- Ba-doped antipolar orthorhombic Pbca Hf0.5Zr0.5O2 with 6.25% Ba on the cation sites and 3.12% charge-compensating O vacancies on the O sites, stress-free, one quasi-random Hf15Zr15Ba2O62 cell: PBEsol (remark: not checked against measurements) relative energy with respect to the ferroelectric Pca2_1 phase -22.1 meV per formula unit
- antipolar Pbca ZrO2 co-doped with 6.25% Al on the cation sublattice and 3.12% F on the anion sublattice, stress-free, one quasi-random Zr30Al2O62F2 cell: PBEsol (remark: not checked against measurements) relative energy with respect to the ferroelectric Pca2_1 phase 5.5 meV per formula unit
- P21/c Hf0.5Zr0.5O2 co-doped with 3.12% La and 3.12% Y on the cation sublattice, charge-compensated by vacancies on 1.56% of O sites, stress-free, one quasi-random Hf15Zr15LaYO63 cell: LDA (remark: not checked against measurements) relative energy with respect to the ferroelectric Pca2_1 phase -24.1 meV per formula unit
- P21/c-phase ZrO2 with 12.5% of the cation sites taken by Ta and 6.25% of the anion sites taken by N, stress-free, one quasi-random Zr28Ta4O60N4 cell: HSE06 on r²SCAN+rVV10 geometries (remark: not checked against measurements) relative energy with respect to the ferroelectric Pca2_1 phase -76.0 meV per formula unit
- aluminum and niobium co-doped tetragonal-phase HfO2 (P42/nmc), at 3.12% and 3.12% of cation sites, respectively, stress-free, one quasi-random Hf30AlNbO64 cell: r²SCAN (remark: the same calculation in r2SCAN+rVV10 missed its lab check; the tetragonal cell has distorted in this method) relative energy with respect to the ferroelectric Pca2_1 phase 48.6 meV per formula unit
- monoclinic (P21/c) Hf0.5Zr0.5O2 with Si on 6.25% of the cation sites and uncompensated vacancies on 3.12% of the O sites, stress-free, one quasi-random Hf15Zr15Si2O62 cell: r²SCAN+rVV10 (remark: not checked against measurements; the polar phase is strongly distorted) relative energy with respect to the ferroelectric Pca2_1 phase -26.0 meV per formula unit
- antipolar Pbca HfO2 co-doped with 3.12% Y and 3.12% Sc on the cation sublattice and charge-compensated by 1.56% vacancies on the O sublattice, stress-free, one quasi-random Hf30YScO63 cell: LDA (remark: not checked against measurements) relative energy with respect to the ferroelectric Pca2_1 phase -14.1 meV per formula unit
- P42/nmc HfO2 with 50 cation% Zr layered plane by plane into adjacent cation planes normal to the polar phase's c-axis, stress-free, Hf16Zr16O64 cell: r²SCAN (remark: the same calculation in r2SCAN+rVV10 missed its lab check) relative energy with respect to the ferroelectric Pca2_1 phase 56.5 meV per formula unit
- zirconium-doped tetragonal-phase HfO2 (P42/nmc), doping level 50% of cation sites, stress-free, one quasi-random Hf16Zr16O64 cell: PBEsol (remark: the same calculation in r2SCAN+rVV10 missed its lab check) relative energy with respect to the ferroelectric Pca2_1 phase 50.4 meV per formula unit
- monoclinic (P21/c) Hf0.5Zr0.5O2 with Te on 3.12% of the cation sites, stress-free, one quasi-random Zr16Hf15TeO64 cell: r²SCAN (remark: not checked against measurements) relative energy with respect to the ferroelectric Pca2_1 phase -56.9 meV per formula unit
- antipolar orthorhombic (Pbca) HfO2 with Ce on 12.5% of the cation sites, with the dopants filling adjacent cation planes in turn, normal to the polar phase's a axis, stress-free, Hf28Ce4O64 cell: LDA (remark: not checked against measurements) relative energy with respect to the ferroelectric Pca2_1 phase -12.8 meV per formula unit
- indium and niobium co-doped ZrO2, monoclinic P21/c polymorph, 12.5% and 12.5% of cation sites respectively, stress-free, one quasi-random Zr24In4Nb4O64 cell: PBEsol (remark: not checked against measurements) relative energy with respect to the ferroelectric Pca2_1 phase -39.8 meV per formula unit